crystal; system; functional; remark; result
a-In–Ga–Zn–O with cation ratio In:Ga:Zn = 1:3:2; O atom (bonded to 1 In and 2 Ga at 1.84 to 2.12 Å), melt-quench model no. 5, without defects; r2SCAN with semicore states; "such values missed their lab check; a learned potential made the glass"; ¹⁷O quadrupolar coupling constant C_Q 6.04 MHz
amorphous InGaZnO4 quenched at 3 K/ps; "O atom (bonded to 1 In, 1 Ga and 1 Zn; 2.54 Å from the defect) at interstitial H (charge -1; as H on metal; nearest metals Zn at 1.7 Å, In at 1.8 Å, In at 2.8 Å, Ga at 3.3 Å and Zn at 3.5 Å)"; HSE06 on r2SCAN geometries; "such values missed their lab check; a learned potential made the glass; usually not the lowest form at this charge"; ¹⁷O quadrupolar coupling constant C_Q 5.79 MHz
amorphous In-Ga-Zn oxide (In:Ga:Zn = 3:1:2); "O atom (bonded to 4 In; 3.05 Å from the defect) at interstitial H (charge -1; as H on metal; nearest metals In at 1.8 Å, In at 2.1 Å, Zn at 2.6 Å, Ga at 3.1 Å and In at 3.2 Å)"; DFT (r2SCAN); "such values missed their lab check; a learned potential made the glass; usually not the lowest form at this charge"; "¹⁷O quadrupolar coupling constant C_Q -1.78 MHz; quadrupolar asymmetry parameter η_Q 0.58"
amorphous Ga-Zn oxide (Ga:Zn = 5:1); "O atom (bonded to 2 Ga and 1 Zn; 3.55 Å from the defect) at interstitial H (charge -1; as H on metal; nearest metals Ga at 1.5 Å, Ga at 1.8 Å, Ga at 3.0 Å, Ga at 3.1 Å and Ga at 3.2 Å)"; DFT (r2SCAN); "such values missed their lab check; a learned potential made the glass; usually not the lowest form at this charge"; "¹⁷O quadrupolar coupling constant C_Q 5.20 MHz; quadrupolar asymmetry parameter η_Q 0.50"